Simulation summary

compound & symmetry & measured & theory & result \\
\hline
tetragonal Li$_4$TiS$_4$ & I$\bar{4}$, #82 & - & r2SCAN+rVV10 & volumetric mass density 1.90 g/cm³; energy above the lowest-energy combination of other phases 99 meV per atom; atomisation energy per atom 4.08 eV/atom \\
cubic NaMgH$_3$ & Fd$\bar{3}$m, #227 & - & r2SCAN & volumetric mass density 1.38 g/cm³; energy above the lowest-energy combination of other phases 93 meV per atom; atomisation energy per atom 2.17 eV/atom \\
tetragonal Ra$_2$BaZrO$_5$ & P4/nmm, #129 & - & r2SCAN & volumetric mass density 7.42 g/cm³; energy above the lowest-energy combination of other phases 13 meV per atom; atomisation energy per atom 5.90 eV/atom \\
La2Be2GeO7 & P-421m & - & r2SCAN & volumetric mass density 5.45 g/cm³; energy above the lowest-energy combination of other phases -21 meV per atom; atomisation energy per atom 6.37 eV/atom \\
InAlF6 & R-3 & - & r2SCAN & volumetric mass density 4.26 g/cm³; energy above the lowest-energy combination of other phases 0 meV per atom; atomisation energy per atom 4.75 eV/atom \\
tetragonal CsRh$_2$Se$_2$ & I4/mmm, #139 & - & PBE & volumetric mass density 6.67 g/cm³; energy above the lowest-energy combination of other phases 59 meV per atom; atomisation energy per atom 3.96 eV/atom; total DOS at the Fermi energy 1.00 per eV per atom \\
tetragonal Sr$_3$In$_2$O$_5$Br$_2$ & I4/mmm, #139 & - & r2SCAN+rVV10 & volumetric mass density 5.58 g/cm³; energy above the lowest-energy combination of other phases 49 meV per atom; atomisation energy per atom 4.79 eV/atom \\
rhombohedral In$_2$Ge$_3$Te$_3$O$_{18}$ & R32, #155 & - & r2SCAN & volumetric mass density 6.01 g/cm³; energy above the lowest-energy combination of other phases 39 meV per atom; atomisation energy per atom 4.28 eV/atom \\
hexagonal Sc$_2$O$_2$S & P6$_3$/mmc, #194 & - & r2SCAN & volumetric mass density 3.78 g/cm³; energy above the lowest-energy combination of other phases -34 meV per atom; atomisation energy per atom 6.68 eV/atom \\
rhombohedral CaRuF$_6$ & R$\bar{3}$, #148 & - & r2SCAN & volumetric mass density 3.54 g/cm³; energy above the lowest-energy combination of other phases -16 meV per atom; atomisation energy per atom 4.55 eV/atom \\
AuCu3-type YIn3 & Pm-3m & - & PBE & volumetric mass density 7.15 g/cm³; energy above the lowest-energy combination of other phases -76 meV per atom; atomisation energy per atom 3.21 eV/atom; total DOS at the Fermi energy 0.58 per eV per atom \\
cristobalite-type BAsO$_4$ & - & density = 3.642 g/cm³ (tetragonal, calculated from X-ray cell) & r2SCAN & volumetric mass density 3.63 g/cm³; energy above the lowest-energy combination of other phases -60 meV per atom; atomisation energy per atom 5.23 eV/atom \\